DFT results

4H-SiC (P63mc), P on C's site next to Ti on Si's site, 4H polytype, charge +1, on the C site with 4 Si at 1.89 Å and the Si site with 4 C at 1.88 to 1.89 Å, atom: P with 3 Si at 2.16 Å and 1 Ti at 2.39 Å, part of the defect
functional: PBEsol ΔSCF on r2SCAN geometries
remark: such values missed their lab check, which had only other elements
core-level P 2p binding-energy shift (relative to P on Si's site at charge +1): -3.21 eV

zinc-blende GaP (F-43m), Zr substituting for Ga, charge +1, atom: P with 3 Ga at 2.38 Å and 1 Zr at 2.51 Å, 2.5 Å from the defect
functional: HSE06 ΔSCF on r2SCAN geometries
remark: such values missed their lab check, which had only other elements; one k-point can split like atoms by about 0.3 eV
core-level P 2p binding-energy shift (relative to the perfect crystal): 0.14 eV

zinc-blende InP (F-43m), Mg on In's site next to Sn on In's site, charge 0, atom: P with 1 Sn at 2.50 Å, 1 Mg at 2.55 Å and 2 In at 2.58 Å, 2.5 Å from the defect
functional: HSE06 ΔSCF on r2SCAN geometries
remark: such values missed their lab check, which had only other elements; one k-point can split like atoms by about 0.3 eV
core-level P 2p binding-energy shift (relative to the perfect crystal): 0.04 eV